r2SCAN-D4/SMD//B3LYP-D4 predicts that the aqueous cleavage of the Si-Br bond of Si(SiH3)3-Br (a cluster model of silicon after a halogen's etch) by water (helped by F⁻) (extra explicit waters: 3, etchant: 1 M, mechanism: associative) (remark: this method missed its lab check) has a complexation free energy at 25 °C (reactant complex minus separated reactants) of 31.2 kJ/mol, a Gibbs energy of the addition intermediate at 25 °C measured from the isolated reactants of 9.6 kJ/mol and a Gibbs free energy of the product complex relative to the separated reactants at 25 °C of -31.7 kJ/mol.

r2SCAN gives an O atom (bonded to 4 In; 2.81 Å from the defect) at interstitial H (charge -1; as a hydroxyl; nearest metals In at 2.4 Å, In at 2.4 Å, In at 2.5 Å, In at 2.9 Å and Ga at 3.0 Å) in amorphous oxide with a metal composition of In:Ga:Zn = 4:1:1 (remark: not checked against measurements; a learned potential made the glass; metals trap two of the electrons, and in HSE06 such forms are almost never as stable as charge +1; includes a lasting rearrangement of the glass; without the cell's charged background, about 0.2 eV higher per unit of positive charge; with the core hole its sign may differ) an initial-state O 1s core-level binding energy shift relative to the O average in the defect-free film of -0.03 eV and an initial-state O 1s core-level binding energy shift relative to the same atom in the defect-free structure of -0.19 eV.

ωB97M-V with measured sublimation enthalpies gives the reaction Ir(CH2CHCHCH2)Cp(g) + 18 H2O(g) → Ir(s) + 9 CO2(g) + 47/2 H2(g) (remark: this method missed its lab check) an enthalpy of reaction at 298 K of 6.16 eV.

RPBE gives NiAl (CsCl structure) Σ3 (112)[1-10] STGB containing Si substituted for Ni (number of solute atoms per unit GB area = 1.24 nm⁻²) (remark: not checked against measurements) a segregation energy from the same sort of site in bulk NiAl (negative if bound) at the most stable site of -0.53 eV.

r2SCAN-D4//ωB97X-D3(BJ) gives gaseous GeCl2(NH2)2 (name: diaminodichlorogermane) (remark: not checked against measurements) a vertical ionization energy of 9.82 eV, a first adiabatic ionization energy of 9.10 eV, an adiabatic electron affinity (AEA) of 1.09 eV and a VDE of the anion of 2.69 eV.

r2SCAN predicts that the complex formed by a C-for-Si substitution and a N vacancy defect (C_Si–Vac_N) in β-Si3N4 (P63/m) (charge +3, Cs symmetry, atom: the defect's C, with 3 N as neighbours) has a largest eigenvalue of the on-site force-constant matrix (all other atoms held fixed) of 53.3 eV/Å², a second-largest eigenvalue of the single-atom Hessian (all other atoms frozen) of 48.1 eV/Å² and an on-site IFC (softest axis, other atoms fixed) of 21.0 eV/Å².

ωB97X-D3(BJ) predicts that the gas-phase insertion MoOCl4 + SiCl2 → MoO(SiCl3)Cl3 has a r(Mo···Cl) in the product (cleaved bond) of 3.63 angstrom, a Mo–Cl Mayer bond order in the product (broken bond) of 0.05, a new Mo–Si bond length in the product of 2.57 angstrom, a Mayer bond index for the Mo-Si bond formed in the product of 0.84, a new Si–Cl bond length in the product of 2.03 angstrom and a Mayer bond index for the Si-Cl bond formed in the product of 1.22.

LAK on r2SCAN geometries gives an In atom (bonded to 6 O; to 5 O without the defect; 3.09 Å from the defect) at an O vacancy (charge 0; the missing O was bonded to 3 In and 1 Zn; nearest metals Zn at 1.7 Å, In at 1.8 Å, In at 2.6 Å, In at 3.1 Å and In at 3.3 Å) in InGaZnO4 (amorphous, quench rate = 3 K/ps) (remark: such values missed their lab check, which had only other elements; a learned potential made the glass) a ¹¹⁵In NQCC (C_Q) of 270 MHz.

PBEsol on r2SCAN geometries predicts that an additional Zn atom in porous low-k organosilicate (SiCOH) containing two CH3 groups for every three Si (net charge 0, mean of the cells) (remark: not checked against measurements; the glass is a bond-switching model) has an energy barrier to migrate 10 Å from the most stable site of 0.04 eV.

r2SCAN+rVV10 gives the reaction Hf(NMe2)4 → C8H23HfN4* + H* (by C-H scission; Hf(NMe2)4 = tetrakis(dimethylamido)hafnium) at a full inhibitor layer of acetic acid (bound by AcOH → C2H3O2* + ½ H2; 7.6 per nm²), less one molecule per cell, on bare Ru(0001) (1.57 nm² cell) (remark: not checked against measurements; a product has no bond to the surface, and might desorb) an energy of the adsorbed products relative to the separated reactants of 0.15 eV.

r2SCAN predicts that a B-for-As substitution (B_As) in GaAs (charge -2, atom: As with 4 Ga at 2.45 to 2.53 Å, 3.9 Å from the defect) has an As Bader charge q (ground state) of -0.68 e and a defect-induced change in the Bader charge on arsenic of -0.01 e.

PBEsol ΔSCF on r2SCAN geometries predicts that Sr on Al's site in wurtzite AlN (P63mc) (charge -1, atom: Al with 4 N at 1.82 to 1.92 Å, 3.2 Å from the defect) (remark: such values missed their lab check, which had only other elements) has a ΔEB(Al 2p) relative to the perfect crystal of -0.66 eV.